| Formula | Space group | Case | Functional | Remark | Result |
|---|---|---|---|---|---|
| glassy GeO2 | - | reaction Ge-O + CH3OH → Ge-OCH3 + H-O of one molecule with one Ge-O bond, one site chosen for a low-lying TS, d(Ge–O) = 1.75 Å, ∠Ge–O–Ge = 113°, 4 O on the attacked Ge, 2 Ge on the leaving O | r2SCAN+rVV10 | barely checked against measurements; a learned potential made the glass; probably about 0.2 eV too low, to judge by coupled cluster on molecules; the attacked bond doesn't fully break | transition-state energy (relative to the free gas and the empty glass) -0.26 eV; activation barrier (from the molecule's lowest state beside the bond) 0.55 eV |
| α-cristobalite SiO2(101) with 4.9 single silanols per nm² | - | band of the bend of SiH bonded to two N and O (the higher in wavenumber of 2 such; one mode per cell) at the reacting site after the step O-SiMe3* + SiH(NMe2)3 → O-SiH(NMe2)2* + SiMe3(NMe2) (earlier: SiMe3(NMe2) binds at O-H and loses NMe2 as HNMe2), 1.6 nm² cell | rev-vdW-DF2 | not checked against measurements; the product may have lower forms | infrared intensity (per cell, field normal to the surface) 5.9 km/mol |
| gaseous CrF | - | name: chromium monofluoride | binary-encounter-Bethe (BEB) theory on G0W0 levels//ωB97X-D3(BJ) | not checked against measurements | electron-impact ionization rate coefficient (Maxwellian electrons, kT = 2 eV) 3e-16 m³/s; electron-impact ionization rate coefficient (Maxwellian electrons, kT = 3 eV) 1.9e-15 m³/s; electron-impact ionization rate coefficient (Maxwellian electrons, kT = 5 eV) 9.7e-15 m³/s; electron-impact ionization rate coefficient (Maxwellian electrons, kT = 10 eV) 4.3e-14 m³/s |
| Mo(NH3)P(PF3)4* → Mo(NH3)(PF3)4* + P* on the Mo/N-terminated β-Mo2N(001) surface | - | - | RPBE//rev-vdW-DF2 | this method puts whole depositions too far uphill | reaction energy (each species adsorbed separately) 0.20 eV |
| V_O near the Si2N2O/Si(001) interface | - | 2.3 Å into a-Si2N2O from interface 1, 2 Si neighbors, EF = E_VBM(Si), O2 molecule reference | HSE06 | one site in one model; not checked against measurements | formation energy (charge 0) 5.22 eV |
| amorphous multicomponent oxide with In, Ga and Zn cations in a mole ratio of 1:4:1 | - | Zn atom (bonded to 5 O at 1.97 to 2.19 Å), non-defective cell, melt-quench realization 4 | r2SCAN with semicore states | such values missed their lab check; a learned potential made the glass | quadrupole coupling C_Q of ⁶⁷Zn 21.6 MHz |
| amorphous indium-gallium oxide (1:2 In:Ga) | - | O atom (bonded to 1 In and 2 Ga; 3.46 Å from the defect) at an O vacancy (charge +2; the missing O was bonded to 1 In and 2 Ga; nearest metals Ga at 2.0 Å, Ga at 2.1 Å, In at 2.2 Å, Ga at 3.3 Å and Ga at 3.5 Å) | LAK on r2SCAN geometries | such values missed their lab check; a learned potential made the glass | quadrupole coupling C_Q of ¹⁷O 4.23 MHz |
| reaction Co(iPr-amd)2* + H* → Co(iPr-amd)* + HiPr-amd* on Co/Si-terminated CoSi2(110) | - | HiPr-amd: N,N'-diisopropylacetamidine, iPr-amd: N,N'-diisopropylacetamidinate | harmonic transition-state theory on RPBE//rev-vdW-DF2 | the saddle is only one stage's, and another may be higher; the barrier may be far too high, as the path may not begin at the reactant's lowest pose; DFT didn't follow the whole path | log10 of the forward rate constant in s⁻¹ (200 °C, per site at unit coverages) 6.8; log10 of the forward rate constant in s⁻¹ (300 °C, per site at unit coverages) 7.8; log10 of the forward rate constant in s⁻¹ (400 °C, per site at unit coverages) 8.6; log10 of the backward rate constant in s⁻¹ (300 °C, per site at unit coverages) -18.4 |
| glassy Na2Si2O5 | - | reaction Na-O + NH3 → Na-NH2 + H-O of one molecule with one Na-O bond, attack at Na in 5-fold O coordination, breaking a typical 2.28 Å bond to O, which has 1 Si and 3 Na nearest neighbors and bond angles of 86°, 99° and 134° with that bond | r2SCAN on r2SCAN+rVV10 geometries | the same calculation in r2SCAN+rVV10 missed its lab check on reaction energies; a learned potential made the glass; other bonds change too; the search is unsure in glasses with a metal; includes a lasting rearrangement of the glass | reaction energy (from the free gas and the empty glass, negative if favourable) 1.75 eV |
| Al4Sb3As | P-43m, no. 215 | Sr_Al, alloy with an ordered atomic arrangement | r2SCAN+rVV10 | - | Bader charge of the Sr atom (defect charge 0) 1.39 e; Bader charge of the Sr atom (defect charge -1) 1.40 e |
| bare hexagonal La2O3(0001) | - | C atom (bonded to O and 2 C) of intact adsorbed acetylacetone (enol), coverage 0.83 per nm² | r2SCAN+rVV10 | at best metastable, as a reacted form is lower | bond length C-O 1.31 Å; shortest bond length C-C 1.37 Å; longest bond length C-C 1.51 Å; height above the adsorbate-free surface's top heavy atom 2.1 Å |
| amorphous gallium-zinc oxide (2:1 Ga:Zn) | - | Zn atom (neighbours O at 1.93, 1.96, 2.00 and 2.02 Å; nearest metal Ga at 3.18 Å; 4.7 Å from the defect) at an O vacancy holding one H (charge 0; as H on metal; the missing O was bonded to 2 Ga and 1 Zn; nearest metals Zn at 1.7 Å, Ga at 2.1 Å, Ga at 2.5 Å, Ga at 3.0 Å and Ga at 3.2 Å) | r2SCAN | a learned potential made the glass; it may ionize in a larger cell; this form is never the stable one in HSE06 | net s spin on the atom (in its PAW sphere) 0.003 electrons; net p spin on the atom (in its PAW sphere) 0.001 electrons; net d spin on the atom (in its PAW sphere) 0.001 electrons |
| Ru | P63/mmc, no. 194 | Mg_Ru, supercell, N_sites = 96 | r2SCAN | - | Bader charge of Mg 1.54 e; shortest Mg-Ru distance 2.69 Å; displacement of Mg off the lattice site 0.00 Å; coordination number of Mg 12; relaxation volume 2.3 Å³; lowest principal value of the elastic dipole tensor 3.5 eV |
| rutile SnO2 | P42/mnm | In on Sn's site, charge +1, spin 1, about C2v symmetry, nucleus: Sn with 6 O at 2.05 to 2.08 Å, 4.79 Å from the atom with the most spin, mean of 4 alike | HSE06 | the isotropic part lacks core polarization | isotropic ¹¹⁹Sn hyperfine coupling a 8.59 MHz; axial ¹¹⁹Sn hyperfine coupling b (A∥ = a + 2b) -0.46 MHz |
| beta-Si3N4 | P63/m, no. 176 | Re_Si, charge +2, spin 1/2, about Cs symmetry, nucleus: Si with 4 N at 1.71 to 1.77 Å, 3.05 Å from the atom with the most spin | r2SCAN on HSE06 geometries | the isotropic part lacks core polarization | isotropic ²⁹Si hyperfine coupling a -38.9 MHz; axial ²⁹Si hyperfine coupling b (A∥ = a + 2b) -2.89 MHz |
| polar o-HfO2 with 6.25% of the cations replaced by Y, placed by filling adjacent cation planes normal to its b axis in turn, and 1.56% of the O sites vacant for compensation | - | at zero stress, Hf30Y2O63 supercell without domain walls, tensor axes: 1 long axis, 3 along P (P = 0 in fluorite) | HSE06 | not checked against measurements | elastic constant C11 358 GPa; elastic constant C22 400 GPa; elastic constant C33 395 GPa; elastic constant C23 125 GPa; elastic constant C13 100 GPa; elastic constant C12 136 GPa |